Task: estimate the r2SCAN result for Co2Pt2Cu(1 1 0) surface (space group No. 44) (4.3 Å thick film).
Answer: net magnetization 0.98 Bohr magnetons per atom

Task: estimate the PBEsol+SOC result for MnAu2Ga (space group No. 225).
Answer: net magnetization 0.98 Bohr magnetons per atom

Task: estimate the r2SCAN result for CrAlF6 (space group R-3).
Answer: net magnetization 0.38 Bohr magnetons per atom

Task: estimate the HISS result for Ni4Au2CuAg2 (space group No. 12).
Answer: net magnetization 0.43 Bohr magnetons per atom

Task: estimate the r2SCAN result for the (111) surface of Rh3Ni (space group Pm-3m) (10.7 Å film).
Answer: net magnetization 0.77 Bohr magnetons per atom

Q: What does PBEsol give for ZrCrMo5P4 (space group No. 38)?
A: The net magnetization is 0.16 Bohr magnetons per atom.

Task: estimate the r2SCAN result for a (110) film of WRh (about 8 Å thick ({100} on the underlying cubic axes), with Co for the outermost Rh).
Answer: net magnetization 0.31 Bohr magnetons per atom

Q: What does LDA (VWN) give for a (0001)-oriented film of CoCu4 (≈10-Å-thick layer, film plane {111} in the underlying cubic frame, outermost Cu exchanged for Ru)?
A: The net magnetization is 0.38 Bohr magnetons per atom.

Q: What does r2SCAN give for Rb2LiTiCl6 (space group No. 164)?
A: The net magnetization is 0.10 Bohr magnetons per atom.

Q: What does r2SCAN+rVV10 give for RuPdPtO6 (space group No. 149)?
A: The net magnetization is 0.22 Bohr magnetons per atom.

Q: What does r2SCAN give for FePtNi(1 0 0) surface (space group No. 5) (8.5 Å thick film)?
A: The net magnetization is 1.46 Bohr magnetons per atom.

Q: What does SCAN+rVV10 give for tetragonal Heusler Rh2CoSb(1 0 0) surface (7.9 Å thick film)?
A: The net magnetization is 0.60 Bohr magnetons per atom.